Simulation summary

crystal; system; method; remark; result
a free-standing (011) film of 12 cation layers cut from polar orthorhombic (Pca21) ZrO2; polar axis c, with 3 H2O taken up on each face and 1 × (H⁺ taken off on the positive face and H⁺ added on the negative face) per 38 Å² cell; r²SCAN+rVV10; not checked against measurements; "surface energy σ (mean of both faces, relative to the crystal and free H2O at 0 K) -0.1 J/m2; E_rel w.r.t. monoclinic P21/c bulk and H2O(g) at 0 K 12.1 meV per cation"
a free-standing (110) film of 4 cation layers cut from polar orthorhombic (Pca21) Hf0.5Zr0.5O2; polar axis c, Hf and Zr in alternate planes, bare; one-shot HSE06 on r²SCAN+rVV10 orbitals and geometries; "not checked against measurements; it may have no barrier to the lower form; only metastable"; "surface energy σ (mean of both faces) 1.5 J/m2; energy with respect to the bulk monoclinic (P21/c) phase 936.0 meV per cation"